Calculated properties

compound; case; functional; remark; lower bound on log10(r_uptake on W(110) / r_uptake on Si₃N₄) at 250 °C; upper limit of log10(R_W(110)/R_Si₃N₄) for uptake at 250 °C
uncovered W(110) vs. NH₂/NH-terminated amorphous Si₃N₄ (4.3 and 4.3 per nm² respectively); "initial uptake of MoOF4 after the inhibitor acetic acid (100 Pa; a full layer wherever it stays), precursor pressure of 10 Pa"; transition-state theory on optB88-vdW//r2SCAN+rVV10 (no better than guessing on published processes); "r2SCAN+rVV10 missed its lab check on sticking probabilities; first steps on ideal surfaces, not a film's selectivity; one patch of a glass that a learned potential made; the limits are for a further step that takes 1 s or no time; the slab has a lower form; this approach missed its lab check on selectivity; uptake on Si3N4 is rough; uptake on W(110) is rough"; -10.8; 4.3